Simulation summary

compound & theory & R_Ta–O (reacting bond in reactant 1) [Å] & Mayer bond order in reactant 1 of the Ta–O bond involved in the reaction & atomic charge of Ta in the first reactant from Hirshfeld population analysis [e] & r(H-N) for the reacting bond of reactant 2 [Å] & H–N Mayer bond order in the second reactant (reacting bond) \\
\hline
the gas-phase protolysis Ta(CH3O)2(NH2)3 + NH3 → Ta(CH3O)(NH2)4 + CH3OH & ωB97X-D3(BJ) & 1.89 & 1.10 & 0.76 & 1.01 & 1.00 \\